Computed values

| formula | symmetry | case | functional | E_vac − E_CBM [eV] |
|---|---|---|---|---|
| ordered Cd0.2Hg0.6Zn0.2Se | Imm2 | (100) slab, film 8.5 angstroms in thickness | r2SCAN+D4 | 4.6 |
| NiBa2F6 | P-3m1 | (10-10) slab, film 9.9 angstroms in thickness | PBEsol | 2.1 |
| iridium(III) fluoride (IrF3) | R-3c | (10-10) slab, film 7.1 angstroms in thickness | PBEsol | 6.1 |
| lithium scandium tetrafluoride (LiScF4) | I4_1/a | (001) slab, film 5.0 angstroms in thickness | HSE12s | 1.4 |